Calculated properties

CoAl deposition on CoAl(110) (Al/Co termination) by two-step thermal ALD with Co(CH2CHCH2)(CO)3 dosed before AlH3(N(CH3)3) (doses: 10 Pa for 2 s then 100 Pa for 10 s, with 5 s purges) was studied in a mean-field microkinetic model on r2SCAN+rVV10//rev-vdW-DF2 (worse than guessing on published processes) (remark: this model missed its lab check; growth from the precursor alone may be false; the model has no sink for the precursor's carbon, so any that stays limits growth; the slab's lower magnetic state isn't used; unlimited, CVD-like growth from an endless supply of gas, off the film's composition, with solid C favoured; the co-reactant alone keeps depositing its own metal), where its net Al atom uptake per ALD cycle at 300 °C equals 17000 atoms/nm², its net Co atom uptake per ALD cycle at 300 °C equals 2.3 atoms/nm², its net Al atom uptake per ALD cycle at 400 °C equals 410000 atoms/nm² and its net Co atom uptake per ALD cycle at 400 °C equals 2.5 atoms/nm².
Within a mean-field microkinetic model on r2SCAN+rVV10//rev-vdW-DF2 (worse than guessing on published processes), thermal ALD of Al3Sc on Al/Sc-terminated Al3Sc(111) from Sc(N(CH3)2)3, then Al(CH3CH(CH2)CH3)3 (doses: 10 Pa for 2 s then 100 Pa for 10 s, with 5 s purges) (remark: this model missed its lab check; growth from the precursor alone may be false; the model has no sink for the precursor's carbon, so any that stays limits growth; saturation is unsure, as dense layers rebuild the surface; the cycles deposit an excess of the co-reactant's metal, with solid AlN favoured; the co-reactant alone keeps depositing its own metal) is found to have a net Al atom uptake per ALD cycle at 200 °C of 4.3 atoms/nm², a net Sc atom uptake per ALD cycle at 200 °C of 0.00 atoms/nm², a net Al atom uptake per ALD cycle at 300 °C of 820 atoms/nm², a net Sc atom uptake per ALD cycle at 300 °C of 0.00 atoms/nm², a net Al atom uptake per ALD cycle at 400 °C of 38000 atoms/nm² and a net Sc atom uptake per ALD cycle at 400 °C of 0.00 atoms/nm².
thermal ALD of CuAl2 on Al-terminated θ-CuAl2(001) from Cu(P(CH3)3)Cp, then Al(CH3)2Cl, then H2 (doses: 10 Pa for 2 s then 100 Pa for 10 s then 100 Pa for 10 s, with 5 s purges) was studied in a mean-field microkinetic model on RPBE//rev-vdW-DF2 (worse than guessing on published processes) (remark: this model missed its lab check; the precursor already loosens a ligand as it lands; the model has no sink for the precursor's carbon, so any that stays limits growth; saturation is unsure, as dense layers rebuild the surface; self-limited growth, off the film's composition, with solid C favoured; not yet steady), where its net Al atom uptake per ALD cycle at 200 °C equals 0.20 atoms/nm² and its net Cu atom uptake per ALD cycle at 200 °C equals 0.63 atoms/nm².
Within a mean-field microkinetic model on optB88-vdW//rev-vdW-DF2 (worse than guessing on published processes), thermal ALD of TiAl on Al-terminated γ-TiAl(110) from Ti(C6H6)2, then Al(CH3CH(CH2)CH3)3 (doses: 10 Pa for 2 s then 100 Pa for 10 s, with 5 s purges) (remark: this model missed its lab check; the model has no sink for the precursor's carbon, so any that stays limits growth; saturation is unsure, as dense layers rebuild the surface; no growth of TiAl, with solid C favoured; that may be false, as this functional puts deposition too far uphill; not yet steady) is found to have a net Al atom uptake per ALD cycle at 400 °C of 0.26 atoms/nm² and a net Ti atom uptake per ALD cycle at 400 °C of 0.00 atoms/nm².
Within a mean-field microkinetic model on optB88-vdW//rev-vdW-DF2 (worse than guessing on published processes), thermal ALD of Al3Ta on Al-terminated Al3Ta(110) from Ta((CH3)3CN)(N(CH3)2)3, then Al(CH3CH(CH2)CH3)3 (doses: 10 Pa for 2 s then 100 Pa for 10 s, with 5 s purges) (remark: this model missed its lab check; growth from the precursor alone may be false; the model has no sink for the precursor's carbon, so any that stays limits growth; saturation is unsure, as dense layers rebuild the surface; the cycles deposit an excess of the co-reactant's metal, off the film's composition; the co-reactant alone keeps depositing its own metal) is found to have a net Al atom uptake per ALD cycle at 400 °C of 7.1e+06 atoms/nm² and a net Ta atom uptake per ALD cycle at 400 °C of 2.8 atoms/nm².
thermal ALD of IrAl on Al/Ir-terminated IrAl(110) from Ir(C2H4)2Cp, then Al(CH3)2Cl, then H2 (doses: 10 Pa for 2 s then 100 Pa for 10 s then 100 Pa for 10 s, with 5 s purges) was studied in a mean-field microkinetic model on RPBE//rev-vdW-DF2 (worse than guessing on published processes) (remark: this model missed its lab check; the model has no sink for the precursor's carbon, so any that stays limits growth; no growth of IrAl; that may be false, as this functional puts deposition too far uphill), where its net Al atom uptake per ALD cycle at 100 °C equals 0.00 atoms/nm² and its net Ir atom uptake per ALD cycle at 100 °C equals 0.00 atoms/nm².
Within a mean-field microkinetic model on optB88-vdW//rev-vdW-DF2 (worse than guessing on published processes), thermal ALD of RhAl on Al/Rh-terminated RhAl(110) from Rh(C2H4)2Cp, then Al(N(CH3)2)3, then H2 (doses: 10 Pa for 2 s then 100 Pa for 10 s then 100 Pa for 10 s, with 5 s purges) (remark: this model missed its lab check; the model has no sink for the precursor's carbon, so any that stays limits growth; growth, off the film's composition; the amount may depend on the film's assumed reach; the co-reactant alone keeps depositing its own metal) is found to have a net Al atom uptake per ALD cycle at 400 °C of 12 atoms/nm² and a net Rh atom uptake per ALD cycle at 400 °C of 2.9 atoms/nm².
Within a mean-field microkinetic model on r2SCAN+rVV10//rev-vdW-DF2 (worse than guessing on published processes), thermal ALD of NiAl on Al/Ni-terminated NiAl(110) from Ni(CH2CHCH2)Cp, then AlI3, then H2 (doses: 10 Pa for 2 s then 100 Pa for 10 s then 100 Pa for 10 s, with 5 s purges) (remark: this model missed its lab check; the model has no sink for the precursor's carbon, so any that stays limits growth; self-limited growth, off the film's composition, with solid C favoured; not yet steady) is found to have a net Al atom uptake per ALD cycle at 200 °C of 0.00 atoms/nm² and a net Ni atom uptake per ALD cycle at 200 °C of 0.39 atoms/nm².
Within a mean-field microkinetic model on optB88-vdW//rev-vdW-DF2 (worse than guessing on published processes), thermal ALD of RuAl on Al-terminated RuAl(100) from Ru(tmm)(CO)3, then Al(CH3)3 (doses: 10 Pa for 2 s then 100 Pa for 10 s, with 5 s purges, tmm: trimethylenemethane) (remark: this model missed its lab check; growth from the precursor alone may be false; the model has no sink for the precursor's carbon, so any that stays limits growth; no growth of RuAl, with solid C favoured; that may be false, as this functional puts deposition too far uphill; not yet steady) is found to have a net Al atom uptake per ALD cycle at 300 °C of 0.047 atoms/nm² and a net Ru atom uptake per ALD cycle at 300 °C of 0.00 atoms/nm².
thermal ALD of Al3Ti on Al-terminated Al3Ti(110) from Ti(N(CH3)2)3Cp, then Al(CH3CH(CH2)CH3)3 (doses: 10 Pa for 2 s then 100 Pa for 10 s, with 5 s purges) was studied in a mean-field microkinetic model on r2SCAN+rVV10//rev-vdW-DF2 (worse than guessing on published processes) (remark: this model missed its lab check; the model has no sink for the precursor's carbon, so any that stays limits growth; no growth of Al3Ti, with solid C favoured; that may be false, as this functional puts deposition too far uphill), where its net Al atom uptake per ALD cycle at 100 °C equals 0.00 atoms/nm² and its net Ti atom uptake per ALD cycle at 100 °C equals 0.00 atoms/nm².